- Mn5Si3-type Y5Si3: SG4 near-Fermi-level density of states (DOS, window half-width ≈ 0.4 eV) 0.670 states/eV per atom
- ordered MnAl1.5Ga1.5 (C222): HISS (remark: doubtful) alloy formation enthalpy from the I4/mmm parent compounds MnAl3 and MnGa3 -2.982 meV/atom
- Cu4RhTi (F-43m), Sc-for-Ti substitution (ScTi), on 1 of 4 sublattice sites: PBEsol near-Fermi-level density of states (DOS, window half-width ≈ 0.4 eV) 0.646 states/eV per atom
- GaBa4 (I4/m): r2SCAN heat of formation -0.2 eV atom⁻¹